1. OH-terminated α-cristobalite SiO2(101) bearing 4.9 single Si–OH groups per square nanometer, O atom (in CHNO; bonded to C; accepting 2 H bonds from O) of reacted HNCO (turned into CH2NO2 (with OH from the slab, on Si)), coverage = 0.61/nm2: HSE06 ΔSCF on r2SCAN+rVV10 geometries (remark: its lab check passed, but had no case like this; other products may be lower) O 1s binding energy (referenced to the vacuum level of the adsorbate-free surface, calibrated to one measured line) 537.86 eV, O 1s relative binding energy (substrate line set to zero) -0.09 eV
2. hydroxylated monoclinic HfO2(-111), with 2.3 terminal OH and 2.3 bridging OH per nm², surface O atom (bonded to 3 Hf, and to Hf of the adsorbate; 1.3 Å below the adsorbate-free surface's top heavy atom) beside the adsorbed product of the step O-Hf(NEtMe)3* → O-HfH(NEtMe)2* + MeN=CHMe (earlier: Hf(NEtMe)4 binds at O-H and loses NEtMe as HNEtMe), coverage 0.76 per nm²: HSE06 ΔSCF on r2SCAN+rVV10 geometries (remark: its lab check passed, but had no case like this; the product may have lower forms) O 1s binding energy (referenced to the vacuum level of the adsorbate-free surface, calibrated to one measured line) 535.22 eV, O 1s relative binding energy (substrate line set to zero) 0.03 eV